Calculated properties

The recoil ejection of Si(CH3)3 from the surface of amorphous SiO2 with 2.1 OSiMe3/nm² and 2.1 OH/nm² (kick along the outward normal to the group Si(CH3)3 as a whole, which has 1 Si-O bond to the surface and whose Si lies 2.09 Å below the highest atom, 1.45 nm² cell at 0 K, one trajectory after a recoil of 11.59 eV) was studied in r2SCAN molecular dynamics (remark: a learned potential made the glass), where its PE gain (t = 10.3 fs) equals 1.48 eV, its PE gain (t = 20.8 fs) equals 2.92 eV, its PE gain (t = 31.3 fs) equals 4.04 eV, its PE gain (t = 44.8 fs) equals 5.29 eV, its PE gain (t = 61.3 fs) equals 6.32 eV and its PE gain (t = 80.8 fs) equals 7.20 eV.
Within HSE06 + transition-state theory with a kT/h prefactor, an N vacancy near the SiO2/Al0.25Ga0.75N interface, polar faces of Al0.25Ga0.75N (0.7 Å into the Al0.25Ga0.75N from interface 2, the N face, (000-1), of Al0.25Ga0.75N against SiO2, total charge +2, reaction: H in the N vacancy → the vacancy + H on a nearby anion) (remark: one path at one site in one model; may include a change elsewhere in the stack; the products have a lower arrangement; not checked against measurements) is found to have a log10(k_rev/s⁻¹) with zero-point energy correction at 125 °C of -5.2 and a log10(k_rev/s⁻¹) with zero-point energy correction at 400 °C of 2.4.
Within r2SCAN+rVV10, acetylacetone (enol) adsorbed on Si(111), with one OH on each top Si atom (coverage 0.87 per nm², intact) (remark: an idealized termination) is found to have a minimum H-bond length, surface O-H···O (H···acceptor distance) of 1.74 Å and a largest O-H bond length change upon adsorption of -0.028 Å.
The tin–nitrogen complex (SnHf–NO) in monoclinic hafnia (charge +1, on the O site with 3 Hf at 2.04 to 2.14 Å) was studied in r²SCAN (remark: such values missed their lab check), where its initial-state ΔBE(O 1s) vs. defect-free crystal (single atom at r = 4.4 Å from defect center) equals 0.31 eV and its initial-state ΔBE(O 1s) vs. defect-free crystal (single atom at r = 4.9 Å from defect center) equals 0.39 eV.
the gas-phase formation of SnClF and SiClF3 from SnCl2 and SiF4 via ligand exchange was studied in PBE0-D3(BJ)//ωB97X-D3(BJ) (remark: not checked against measurements), where its TS enthalpy at 298 K relative to separated reactants (singlet pathway, step 2 of 2) equals 62.9 kJ/mol.
The recoil ejection of Al from the surface of OH/H-terminated AlN(10-10) surface, with one OH atop every topmost Al and one H atop every topmost N (kick along the outward normal to the Al atom, which has 4 Al-N bonds to the surface and lies 3.09 Å below the highest atom, 0.93 nm² cell at 0 K, one trajectory after a recoil of 24.74 eV) was studied in r2SCAN molecular dynamics, where its elevation of Al relative to its starting height at an elapsed time of 97.39 fs equals 6.54 Å and its elevation of Al relative to its starting height at an elapsed time of 113.34 fs equals 7.01 Å.
Within PBEsol on HSE06 geometries, Hf on Ga's site next to Mg on Ga's site in beta-Ga2O3 (space group C2/m) (charge +1, spin 1/2, on the Ga site with 6 O at a mean 2.00 Å and the Ga site with 6 O at a mean 2.00 Å, about C1 symmetry, nucleus: Ga with 4 O at 1.81 to 1.92 Å, 1.92 Å from the atom with the most spin) (remark: the isotropic part lacks core polarization) is found to have a ⁶⁹Ga isotropic hyperfine coupling of -56.8 MHz and a Ga-69 dipolar hyperfine constant A_dip (A∥ = A_iso + 2A_dip) of 1.79 MHz.
Within LC-ωPBE-D3(BJ)/SMD//B3LYP-D4, aqueous-phase scission of the silicon–oxygen bond in Si(OH)3-OSiH3 (a molecular model for SiO2) by H3PO4 (4 further explicit waters, etchant at 1 mol/L, an alternative to the lowest path found, associative path) (remark: this method missed its lab check) is found to have an overall free-energy barrier ΔG‡ (25 °C, largest climb from the reactants or any earlier minimum) of 76.5 kJ/mol.